{"formula": "Ag2CrO2", "sg": "P-3m1", "xc": "r2SCAN+U", "field gradient Vzz (O) [×10²¹ V/m²]": 2.37, "field gradient's asymmetry (O)": 0.00, "quadrupole coupling size (O) [MHz]": 1.47, "highest NQR line (O) [MHz]": 0.440}
{"formula": "monoclinic Ca2FeTaO6", "sg": "P2_1/c", "xc": "r2SCAN+U", "field gradient Vzz (Ca) [×10²¹ V/m²]": -2.20, "field gradient's asymmetry (Ca)": 0.16, "quadrupole coupling size (Ca) [MHz]": 2.17, "highest NQR line (Ca) [MHz]": 0.463, "field gradient Vzz (Fe) [×10²¹ V/m²]": -0.75, "field gradient's asymmetry (Fe)": 0.39}
{"formula": "orthorhombic CuInGa2", "sg": "Cmcm", "xc": "r²SCAN", "field gradient Vzz (Cu) [×10²¹ V/m²]": -1.30, "field gradient's asymmetry (Cu)": 0.88, "quadrupole coupling size (Cu) [MHz]": 6.92, "highest NQR line (Cu) [MHz]": 3.88, "field gradient Vzz (In) [×10²¹ V/m²]": 9.18, "field gradient's asymmetry (In)": 0.94}
{"formula": "monoclinic Cs2RbPaS4", "sg": "P2/m", "xc": "r2SCAN+rVV10", "field gradient Vzz (Rb) [×10²¹ V/m²]": -6.63, "field gradient's asymmetry (Rb)": 0.70, "quadrupole coupling size (Rb) [MHz]": 21.4, "highest NQR line (Rb) [MHz]": 11.5, "field gradient Vzz (Pa) [×10²¹ V/m²]": 31.8, "field gradient's asymmetry (Pa)": 0.93}
{"formula": "orthorhombic ordered K1.5Li0.5PbSn", "sg": "Cmcm", "xc": "r²SCAN", "field gradient Vzz (Sn) [×10²¹ V/m²]": 6.36, "field gradient's asymmetry (Sn)": 0.61}
{"formula": "monoclinic PuGeI6", "sg": "C2/m", "xc": "r2SCAN+rVV10", "field gradient Vzz (Ge) [×10²¹ V/m²]": 3.95, "field gradient's asymmetry (Ge)": 0.48, "quadrupole coupling size (Ge) [MHz]": 18.7, "highest NQR line (Ge) [MHz]": 3.06}
{"formula": "triclinic C16H14N6O", "sg": "P-1", "xc": "r2SCAN+rVV10", "field gradient Vzz (O) [×10²¹ V/m²]": 14.6, "field gradient's asymmetry (O)": 0.60, "quadrupole coupling size (O) [MHz]": 9.02, "highest NQR line (O) [MHz]": 2.55}
{"formula": "rhombohedral Cs8AuI3Br4", "sg": "R-3m", "xc": "r2SCAN+rVV10", "field gradient Vzz (I) [×10²¹ V/m²]": -1.19, "field gradient's asymmetry (I)": 0.92, "quadrupole coupling size (I) [MHz]": 19.8, "highest NQR line (I) [MHz]": 5.29}
{"formula": "orthorhombic ferrous sulfate", "sg": "Pnma", "xc": "r2SCAN+U", "field gradient Vzz (Fe) [×10²¹ V/m²]": 15.5, "field gradient's asymmetry (Fe)": 0.35, "field gradient Vzz (S) [×10²¹ V/m²]": -0.81, "field gradient's asymmetry (S)": 0.11, "quadrupole coupling size (S) [MHz]": 1.36, "highest NQR line (S) [MHz]": 0.684}
{"formula": "trigonal Pd2AuTe3", "sg": "P-3m1", "xc": "r²SCAN", "field gradient Vzz (Te) [×10²¹ V/m²]": 19.5, "field gradient's asymmetry (Te)": 0.48}
{"formula": "hexagonal CaPd2Al3", "sg": "P6/mmm", "xc": "r²SCAN", "field gradient Vzz (Pd) [×10²¹ V/m²]": 5.04, "field gradient's asymmetry (Pd)": 0.58, "quadrupole coupling size (Pd) [MHz]": 80.5, "highest NQR line (Pd) [MHz]": 22.8}
{"formula": "Y2ScPt4Ga3", "sg": "P-4m2", "xc": "r²SCAN", "field gradient Vzz (Y) [×10²¹ V/m²]": 3.73, "field gradient's asymmetry (Y)": 0.07, "field gradient Vzz (Sc) [×10²¹ V/m²]": 0.73, "field gradient's asymmetry (Sc)": 0.00, "quadrupole coupling size (Sc) [MHz]": 3.89, "highest NQR line (Sc) [MHz]": 0.833}